Computed values

Within PBEsol on HSE06 geometries, the Nb–vacancy complex (Nb_{Hf}–Vac_{O}) in baddeleyite-type hafnium oxide (charge +2, spin 1/2, on the O site with 3 Hf at a mean 2.08 Å, about C1 symmetry, nucleus: Hf with 7 O at 2.04 to 2.30 Å, 3.48 Å from the atom with the most spin) (remark: hardly checked against measurements for such a metal; the isotropic part lacks core polarization) is found to have a ¹⁷⁷Hf Fermi contact hyperfine interaction of 23.2 MHz and an axial part (A∥ − A_iso)/2 of the ¹⁷⁷Hf hyperfine tensor of 0.95 MHz.